First-principles data

crystal  space group  case  method  remark  result
Rb2PtC2  P-3m1  Ga substituting for C, 1 in 12  DFT-PBE  doubtful  cell spin magnetic moment 0.999 μ_B; maximum spin magnetic moment on a single atom 0.251 μ_B
Hf4S5ClSe2  P3m1  far pair  DFT (LDA)  doubtful  cell spin magnetic moment 0.006 μ_B
M'-YTaO4  P2/c, no. 13  neutral Ta vacancy (V_Ta), supercell of 24 atoms  DFT-PBE  -  cell spin magnetic moment 5 μ_B; maximum spin magnetic moment on a single atom 1.024 μ_B
tetragonal Li2SrGeS4  I-42m, no. 121  Cl replacing S (Cl_S), biaxial ε∥ = +0.8% on (001), 6.25% Cl  DFT (LDA)  -  cell spin magnetic moment 0.926 μ_B; maximum spin magnetic moment on a single atom 0.159 μ_B
MoSTe  -  P replacing S (P_S) in a sheet, with 8.33% phosphorus  revPBE  -  cell spin magnetic moment 0.986 μ_B; maximum spin magnetic moment on a single atom 0.330 μ_B
tetragonal Cu3In2GaSe6  P-4m2, no. 115  neutral In vacancy (V_In), supercell of 24 atoms  DFT (LDA)  doubtful  cell spin magnetic moment 0.008 μ_B; maximum spin magnetic moment on a single atom 0.003 μ_B
rhombohedral Li4SSe  R-3m, no. 166  Bi replacing S (Bi_S), 1-in-4 replacement  PBE+D3  doubtful  cell spin magnetic moment 0.926 μ_B; maximum spin magnetic moment on a single atom 0.773 μ_B
stannite-type Cu2HgSnSe4  -  Mn replacing Cu (Mn_Cu), with 12.5% manganese  DFT-PBE  doubtful: the moment doesn't fit the electron count, so bands are partly filled on this k-mesh  cell spin magnetic moment 4.37 μ_B; maximum spin magnetic moment on a single atom 4.014 μ_B
tetragonal InGaAl2N4  P-42m, no. 111  Ti replacing Ga (Ti_Ga), 1-in-4 replacement  DFT-r2SCAN  -  cell spin magnetic moment 0.926 μ_B; maximum spin magnetic moment on a single atom 0.801 μ_B
hexagonal EuCoPdAl9  P-6m2, no. 187  neutral Co on the Al site (Co_Al) (10-fold site), supercell of 24 atoms  DFT-PBEsol  -  cell spin magnetic moment 13.62 μ_B; maximum spin magnetic moment on a single atom 6.567 μ_B
GeSb2Se4  -  As replacing Se (As_Se) (next to 3 Sb) in a sheet, +2.4% in-plane biaxial strain, 25% As doping  DFT-HSE06  doubtful  cell spin magnetic moment 0.125 μ_B; maximum spin magnetic moment on a single atom 0.026 μ_B
rutile (TiO2)  -  Sb replacing Ti (Sb_Ti), 1-in-8 replacement  DFT-PBEsol  doubtful: the moment doesn't fit the electron count, so bands are partly filled on this k-mesh  cell spin magnetic moment 0.738 μ_B; maximum spin magnetic moment on a single atom 0.154 μ_B
rhombohedral Li2TaNbO6  R3, no. 146  neutral Li on the Ta site (Li_Ta), supercell of 40 atoms  DFT-PBE  -  cell spin magnetic moment 4 μ_B; maximum spin magnetic moment on a single atom 0.770 μ_B
cubic Hf3N4  I-43d, no. 220  neutral N vacancy (V_N), supercell of 28 atoms  DFT (LDA)  doubtful  cell spin magnetic moment 0.076 μ_B; maximum spin magnetic moment on a single atom 0.013 μ_B
triclinic LiCuPO4  P-1, no. 2  N replacing O (N_O) (site 3 of 8), 1-in-16 replacement  PBEsol+D3  -  cell spin magnetic moment 3 μ_B; maximum spin magnetic moment on a single atom 0.565 μ_B
trigonal In3GaSe3S  P3m1, no. 156  Cd replacing In (Cd_In) (next to 1 In and 3 S), with 8.33% cadmium  PBE+D3  doubtful  cell spin magnetic moment 0.001 μ_B; maximum spin magnetic moment on a single atom 0.000 μ_B